Simulation summary

[HSE06] platinum cobaltate delafossite (remark: not checked against measurements): product ρλ of resistivity and mean free path (constant mean free path, along a) = 15.2 ×10⁻¹⁶ Ω m², product ρλ of resistivity and mean free path (constant mean free path, along c) = 12600 ×10⁻¹⁶ Ω m², product ρλ of resistivity and mean free path (constant mean free path, averaged over directions) = 22.8 ×10⁻¹⁶ Ω m²
[r2SCAN with spin–orbit coupling] hexagonal Laves phase Os₂Y (remark: not checked against measurements; the phonons aren't converged; the lattice has imaginary phonons at 295 K in one or more functionals): product ρλ of resistivity and mean free path (constant mean free path, along a) = 16.7 ×10⁻¹⁶ Ω m², product ρλ of resistivity and mean free path (constant mean free path, along c) = 8.98 ×10⁻¹⁶ Ω m², product ρλ of resistivity and mean free path (constant mean free path, averaged over directions) = 13.0 ×10⁻¹⁶ Ω m²
[TASK] Cu₂LaSi₂ [I4/mmm, tetragonal] (remark: not checked against measurements): product ρλ of resistivity and mean free path (constant mean free path, along a) = 16.5 ×10⁻¹⁶ Ω m², product ρλ of resistivity and mean free path (constant mean free path, along c) = 13.6 ×10⁻¹⁶ Ω m², product ρλ of resistivity and mean free path (constant mean free path, averaged over directions) = 15.4 ×10⁻¹⁶ Ω m²
[r²SCAN] Co2PdTa4Se12 [C2/m], r2SCAN structure, axes b < a < c (remark: without dispersion, so weakly bound layers or chains may lie too far apart; its Fermi surface is small, so slight doping could change this greatly): product ρλ of resistivity and mean free path (constant mean free path, from the conductivity's mean over directions) = 170 ×10⁻¹⁶ Ω m²
[GGA-PBEsol] MoCo2B4 [Immm] (remark: not checked against measurements): product ρλ of resistivity and mean free path (constant mean free path, along a) = 13.6 ×10⁻¹⁶ Ω m², product ρλ of resistivity and mean free path (constant mean free path, along b) = 11.5 ×10⁻¹⁶ Ω m², product ρλ of resistivity and mean free path (constant mean free path, along c) = 21.8 ×10⁻¹⁶ Ω m², product ρλ of resistivity and mean free path (constant mean free path, averaged over directions) = 14.5 ×10⁻¹⁶ Ω m²